{"formula": "Nb-W compound Nb₁₁W₅", "sg": "Pm-3m", "case": "neutral C in an interstitial position (Cᵢ), supercell of 32 atoms", "xc": "DFT-PBEsol", "mean density of states in a window of roughly ±0.4 eV centred on EF [states/eV per atom]": 0.849}
{"formula": "NiAs-type SnCu", "sg": "P6₃/mmc", "case": "Al substitutional on Sn (AlSn), 1 in every 16 substituted", "xc": "r²SCAN+SOC", "mean density of states in a window of roughly ±0.4 eV centred on EF [states/eV per atom]": 0.277}